Formula, Symmetry, Functional, TO phonon at Γ [cm⁻¹], experiment
LiI, Fm-3m, HSE06, 114, zone-centre TO phonon 141.6 cm⁻¹ (300 K)